Q: What does r2SCAN give for the neutral Sb vacancy in Sc4SbSe2 in No. 63 (Sb-rich chemical potentials) (remark: Another defect let the crystal relax to a form that is 6 meV per atom lower, so the crystal may be unstable, though in a metal so small a gain may come from the sampling of k-points)?
A: The energy of formation with atoms fixed at their unrelaxed positions is 4.15 eV and the change in net magnetisation is 0.0 μ_B.

Task: estimate the r2SCAN result for the neutral Ba vacancy in Co2BaGe2 in No. 139 (Ba-rich chemical potentials).
Answer: energy of formation with atoms fixed at their unrelaxed positions 3.74 eV and change in net magnetisation 0.0 μ_B